According to harmonic transition-state theory on RPBE//rev-vdW-DF2, H loss from CH3C* to give CH2C* and H* on the Si-terminated (210) facet of HfSi (axis convention b < c < a) has a log10 of the forward rate constant in s⁻¹ (200 °C) of 7.0, a log10 of the forward rate constant in s⁻¹ (300 °C) of 8.0, a log10 of the forward rate constant in s⁻¹ (400 °C) of 8.7 and a log10 of the backward rate constant in s⁻¹ (300 °C, per site at unit coverages) of 9.8.

At the HSE06 ΔSCF on r2SCAN+rVV10 geometries level, a surface Zr atom (bonded to 6 O, and to O of the adsorbate; 1.3 Å below the adsorbate-free surface's top heavy atom) beside the adsorbed product of the step O-HfCl3* + H2O → O-HfCl2(OH)* + HCl (earlier: HfCl4 binds at O-H and loses Cl as HCl) on hydroxylated m-ZrO2(-111) slab with 4.5 bridge-bonded OH per nm² of surface (θ = 0.75 nm⁻²) (remark: its lab check passed, but had no case like this; its calibration, in a metal, may not carry over; the product may have lower forms; less sure for a transition metal in a compound) shows a core-level Zr 3d5/2 binding energy (from the vacuum level of the adsorbate-free surface, calibrated to one measured line) of 186.24 eV.

At the rev-vdW-DF2 level, a single Si impurity on a subsurface Co site 1.9 Å deep in ferromagnetic Co(0001) shows a height of Si above the clean surface's top atoms of -1.97 Å, a displacement of Si from the lattice site of 0.03 Å, a distance from Si to the nearest Co of 2.44 Å, a Bader charge of Si of 0.27 e, a change in the slab's magnetic moment of -3.6 μB and a largest displacement of a host atom of 0.02 Å.

According to r2SCAN-D4//ωB97X-D3(BJ), the gas-phase dissociative electron attachment e⁻ + HCOOMe → O2CH + CH3⁻ (parent molecule: methyl formate) (remark: not checked against measurements) has a thermochemical threshold energy at 0 K of 3.48 eV.

According to r²SCAN, an O atom (bonded to 1 In, 1 Ga and 1 Zn; 3.24 Å from the defect) at an O vacancy holding one H (charge -1; as H on metal; the missing O was bonded to 2 In and 1 Zn; nearest metals Ga at 1.1 Å, Zn at 1.8 Å, Zn at 2.0 Å, In at 3.3 Å and Zn at 3.4 Å) in amorphous indium gallium zinc oxide with an atomic ratio of In:Ga:Zn = 3:1:1 (remark: such values missed their lab check; a learned potential made the glass; it may ionize in a larger cell; metals trap two of the electrons, and in HSE06 such forms are almost never as stable as charge +1) has a quadrupole coupling C_Q of ¹⁷O of 4.84 MHz and a field-gradient asymmetry η of 0.52.

According to r2SCAN+rVV10, InMe3 adsorbed on Si(110), with one H on each top Si atom (adsorbed as the whole molecule, 0.80 per square nanometre) has a shortest bond from adsorbate In to surface H of 2.39 Å.

At the PBEsol ΔSCF on r2SCAN+rVV10 geometries level, a surface O atom (bonded to 4 Al; level with the adsorbate-free surface's top heavy atom) beside reacted SiI4 (split into I3Si (on Al and O) and I (on Al)) on bare α-Al2O3 (0001) substrate (θ = 0.73 nm⁻²) (remark: its lab check passed, but had no case like this; other products may be lower) shows a core-level O 1s binding energy (from the vacuum level of the adsorbate-free surface, calibrated to one measured line) of 536.42 eV and a core-level O 1s binding-energy shift (relative to the substrate's own line) of 0.96 eV.

According to r²SCAN, F on O's site next to N on O's site in Si2N2O (space group Cmc21) (charge 0, Cs symmetry, local vibrational mode: the highest of 2, an asymmetric Si-N-Si stretch) (remark: its lab check passed, but had no case like this) has an isotope shift of the harmonic wavenumber (¹⁵N in place of ¹⁴N at the defect's N) of -33.5 cm-1.

At the ωB97X-D3(BJ) (ωB97X-V for some structures) level, the gas-phase ligand-exchange reaction WOF4 + Zn(C2H5)2 → WO(C2H5)F3 + Zn(C2H5)F shows an activation entropy at 298 K and 1 bar (from separated reactants, singlet path) of -182.4 J/(mol K) and a zero-point contribution to the activation enthalpy (from separated reactants, singlet path) of 1.9 kJ/mol.

According to PBEsol on rescaled r2SCAN geometries, a free-standing 3 nm thick (010) film of NiSi (space group Pnma) (18 atomic layers) has a density of states at the Fermi level of 0.284 states/(eV atom).

At the vdW-DF2 level, NiCp2 adsorbed on bare Ru(0001) (adsorbed as the whole molecule, 0.99 per square nanometre) (remark: the same calculation in r2SCAN+rVV10 missed its lab check; partly dissociated, with a bond stretched by over 18%) shows an adsorption energy (negative if bound) of -2.11 eV.

At the r2SCAN+rVV10 level, the reaction Hf(NMe2)4 → C8H23HfN4* + H* (by C-H scission; Hf(NMe2)4 = tetrakis(dimethylamido)hafnium) at a full inhibitor layer of acetylacetone (enol) (bound by Hacac → C5H7O2* + H*; 2.6 per nm²) on bare C54-TiSi2(001) (1.57 nm² cell) (remark: the slab has a lower form) shows a Bader charge of the reacting Ti atom at the transition state of 1.36 e, a Bader charge of the reacting Si atom at the transition state of -0.62 e, a Bader charge of the reacting C atom at the transition state of 0.52 e and a Bader charge of the reacting H atom at the transition state of -0.53 e.

At the r2SCAN+rVV10 level, a regular Ga-O bond near the interface of amorphous Al2O3 on β-Ga2O3(-201) (1.8 Å into the β-Ga2O3 from interface 1, total charge 0, reaction: Ga-O + H2 → Ga-H + H-O) (remark: one path at one site in one model; an end point may not be fully relaxed; the reactants have a lower arrangement; not checked against measurements) shows a forward barrier of 1.16 eV.

According to r²SCAN, an O vacancy plus added H and F near the interface between amorphous Al2O3 and the amorphous InGaZnO4 beneath it (depth in a-Al2O3 = 0.4 Å, relative to interface 2) (remark: one site in one model; shallow levels aren't counted) has a stable charge across the gap of amorphous InGaZnO4 of 2 e.

According to r²SCAN, an O atom (bonded to 1 In and 2 Ga; 3.63 Å from the defect) at interstitial H (charge -1; as a hydroxyl; nearest metals Ga at 2.3 Å, Zn at 2.5 Å, Ga at 2.8 Å, Zn at 2.8 Å and Ga at 2.9 Å) in amorphous In-Ga-Zn oxide (In:Ga:Zn = 1:3:2) (remark: not checked against measurements; a learned potential made the glass; metals trap two of the electrons, and in HSE06 such forms are almost never as stable as charge +1; without the cell's charged background, about 0.2 eV higher per unit of positive charge; with the core hole its sign may differ) has an initial-state O 1s binding-energy shift (relative to its element's mean in the defect-free film) of 0.51 eV and an initial-state O 1s binding-energy shift (relative to the same atom without the defect) of 0.34 eV.

At the LAK on r2SCAN geometries level, an O atom (bonded to 1 In and 3 Zn at 1.99 to 2.25 Å) in amorphous oxide of In and Zn in the atomic ratio 1:3 (melt-quench model no. 3, without defects) (remark: such values missed their lab check; a learned potential made the glass) shows a quadrupole coupling C_Q of ¹⁷O of 1.64 MHz.

According to PBE0-D3(BJ), the gas-phase reaction Al(CH3CH(CH2)CH3)2(acac) → AlH(CH3CH(CH2)CH3)(acac) + CH3C(CH2)CH3 (acac: acetylacetonate) (remark: the same calculation in ωB97M-V missed its lab check) has a reaction enthalpy at 298 K of 113.7 kJ/mol and a reaction entropy at 298 K and 1 bar of 187 J/(mol K).

At the RPBE//rev-vdW-DF2 level, the reaction SiH2Cl2* → SiHCl2* + H* on Si-terminated CoSi2(111) precovered with 6.3 CH2CHCH2 per nm² (supercell area of 1.12 nm²) (remark: not checked against measurements; the surface itself rearranges; an adsorbed state may be short-lived; the search may have missed a lower arrangement of the layer) shows a reaction energy (each species adsorbed separately) of 1.55 eV.

According to harmonic transition-state theory on r2SCAN+rVV10//rev-vdW-DF2, the surface reaction CH3CH(CH2)NCHCNC(CH2)CH3(a) → CH3C(CH2)NCCHN(a) + CH3CHCH2(a) over Ni-terminated Ni2Si(100) (δ phase, axes b < a < c) (remark: the same calculation in rev-vdW-DF2 missed its lab check on barriers) has a log10 of the forward rate constant in s⁻¹ (200 °C) of 2.1, a log10 of the forward rate constant in s⁻¹ (300 °C) of 4.2, a log10 of the forward rate constant in s⁻¹ (400 °C) of 5.8 and a log10 of the backward rate constant in s⁻¹ (300 °C, per site at unit coverages) of -1.2.

At the a collision-limit estimate on ωB97M(2)//PBE0-D3(BJ) level, the gas-phase reaction ZnCp2 → ZnCp + Cp (remark: not checked against measurements) shows a log10 of an upper bound on the high-pressure rate constant in s⁻¹ (200 °C) of -9.4, a log10 of an upper bound on the high-pressure rate constant in s⁻¹ (300 °C) of -4.4 and a log10 of an upper bound on the high-pressure rate constant in s⁻¹ (400 °C) of -1.0.

At the r2SCAN+rVV10 level, the reaction O-H* + HfCl4 → O-HfCl3* + HCl at a full inhibitor layer of pyrrole (bound by pyrrole + OH* → C4H4N* + H2O; 3.3 per nm²), less one molecule per cell, on amorphous HfO2 with 6.7 OH per 100 Å² of surface (surface cell area 1.19 nm²) (remark: one patch of a glass that a learned potential made) shows a Bader charge of the reacting O atom at the transition state of -1.27 e, a Bader charge of the reacting H atom at the transition state of 0.42 e, a Bader charge of the reacting Hf atom at the transition state of 2.52 e and a Bader charge of the reacting Cl atom at the transition state of -0.45 e.

According to r2SCAN+rVV10, initially bare wurtzite ZnO(10-10), after adsorbing 0.7 HF per nm² (1.34 nm² cell) has a shift of the vacuum level from the unmodified surface (against the potential deep in the slab) of 0.04 eV.

According to r2SCAN+rVV10, the removal of one surface atom as Ni(g) on initially clean Ni(110) after adsorption of 2.9 H atoms per nm² (0.68 nm² supercell) (remark: not checked against measurements; an upper bound; its electronic state is in doubt) has a removal energy (at the easiest site found, with any ligands taken from the surface) of 5.37 eV.

At the ωB97X-D3(BJ) level, gaseous BaF2⁺ (doublet, cation of: barium difluoride) shows a zero-point energy of 0.064 eV.

According to LDA, wurtzite GaN alloyed with La at 16.7% of the cation sites (fully relaxed Ga40La8N48 supercell, one special quasi-random structure) (remark: not checked against measurements) has a longitudinal sound speed along c at open circuit of 6.79 km/s.

According to r2SCAN-D4/SMD//B3LYP-D4, Mo-O cleavage by aqueous acetic acid in a MoO2(OH)-OMoO2OH cluster representing MoO3 (3 added explicit waters, c(etchant) = 1 mol/L, via initial addition of the new group to the metal) (remark: this method missed its lab check; in ωB97M-V/SMD it lies below a neighboring minimum, so is no barrier from that side; includes the metal's uptake of water; the metal may hold too few waters; forms with a further bridge, which can be much lower, were left out) has a Gibbs energy of the first transition state relative to the separated reactants (Mo-O forms and H transfer, 25 °C) of -4.8 kJ/mol and a Gibbs energy of the fourth transition state relative to the separated reactants (Mo-O breaks, 25 °C) of 18.4 kJ/mol.

According to r2SCAN with a full core hole, an O atom (neighbours Ga at 1.85 Å (which has 4 O), Zn at 1.99 Å (4 O), Zn at 2.06 Å (4 O), Zn at 2.40 Å (4 O); 2.82 Å from the defect) at an O vacancy (charge 0; the missing O was bonded to 2 Ga and 1 Zn; nearest metals Ga at 1.4 Å, Ga at 1.6 Å, Zn at 1.7 Å, Ga at 3.1 Å and Ga at 3.5 Å) in amorphous indium gallium zinc oxide with an atomic ratio of In:Ga:Zn = 1:1:4 (remark: such values missed their lab check; a learned potential made the glass) has a shift of the onset of the O K-edge absorption (relative to the same atom without the defect) of -0.17 eV and a shift of the centroid of the O K-edge absorption (relative to the same atom without the defect) of -0.12 eV.

According to r2SCAN ΔSCF on r2SCAN+rVV10 geometries, a C atom (in CO; bonded to O, and to 3 Rh of the surface; one of 2 alike) of reacted dicobalt hexacarbonyl tert-butylacetylene (split into C10H10Co2O4 (on Rh) and 2 × CO (on Rh)) on adsorbate-free Rh(111) (θ = 1.01 nm⁻²) (remark: not checked against measurements; other products may be lower) has a core-level C 1s binding-energy shift (relative to C bonded to O and Co in gaseous CCTBA, after adding the adsorbate-free surface's work function) of -2.78 eV, an initial-state part of the C 1s shift (relative to C bonded to O and Co in gaseous CCTBA, after adding the adsorbate-free surface's work function) of -0.02 eV and a final-state (screening) part of the C 1s shift (relative to C bonded to O and Co in gaseous CCTBA, after adding the adsorbate-free surface's work function) of -2.76 eV.

At the CCSD(T)//PBE0-D3(BJ) level, the gas-phase reaction SnH3(NMe2) → SnH4 + MeN=CH2 (remark: not checked against measurements) shows a reaction enthalpy at 298 K of 76.9 kJ/mol.

According to r2SCAN+rVV10, a short-circuited CoSi2(001)/Hf0.5Zr0.5O2(001)/CoSi2(001) capacitor with a ferroelectric Pca2_1 film and Si-terminated electrodes (abrupt-interface monodomain model, ordered alloy, film thickness of 10 cation sheets, CoSi2 in the fluorite structure epitaxially strained to the film, P vs. cubic fluorite) (remark: the same calculation in HSE06 missed its lab check; the electrode is strained by up to 5.1%) has an electron barrier (interface that the polarization points away from) of 1.56 eV, an electron barrier (interface that the polarization points toward) of 1.51 eV, a hole barrier (interface that the polarization points away from) of 3.03 eV and a hole barrier (interface that the polarization points toward) of 3.08 eV.

At the RPBE on rescaled r2SCAN geometries level, a suspended (110)-oriented film, 1.78 nm in thickness, of Mo (molybdenum) (space group No. 229) (slab of 8 atomic layers, ordered H adlayer (7.1 atoms/nm²) on the top surface) (remark: not checked against measurements) shows an adsorption energy per H atom (against ½ H2, negative if bound, without zero-point energy) of -0.61 eV.

According to HSE06 on r2SCAN geometries, an H atom (neighbours Zn at 1.76 Å (which has 3 O), In at 1.94 Å (5 O); nearest O at 2.44 and 2.51 Å) at interstitial H (charge -1; as H on metal; nearest metals Zn at 1.8 Å, In at 1.9 Å, Zn at 2.5 Å, Ga at 2.8 Å and In at 3.1 Å) in a-InGaZnO4 (low density, 5.53 g/cc) (remark: such values missed their lab check, which had only other elements; a learned potential made the glass; usually not the lowest form at this charge) has a quadrupole coupling C_Q of ²H of -0.033 MHz and a field-gradient asymmetry η of 0.67.